When Nb2Mo2C3 (#160) (4:4 superlattice) is calculated with DFT (LDA), the volume is 11.5 Å³ per atom. We ran SOGGA on CsLaCdS3 (#63) and found that its median energy of the optical transitions is 5.700 eV. We ran PET-MAD-S 1.6 (machine-learned potential) on Nb10CuAg (#65) (2:2 superlattice) and found that its volume is 17.5 Å³ per atom. When SrZnIn2Pb (#107) is calculated with DFT-HSE06, the density of states within about 0.4 eV of the Fermi level is 0.277 states/eV per atom. When InVO4 (#88) is calculated with MS0, the median energy of the optical transitions is 6.261 eV. When Y10BC (#11) (2:2 superlattice) is calculated with MACE-MPA-0 (machine-learned potential), the volume is 28.3 Å³ per atom. We ran DFT-PBEsol on FeCoZnSi (Pmma) (2 + 2 superlattice) and found that its magnetic moment is 0.10 μB per atom. We ran DFT (LDA) on BaSrMg2P2H2 (P3m1) (1 + 1 superlattice) and found that its hole mass (harmonic mean over directions) is 0.482 m_e.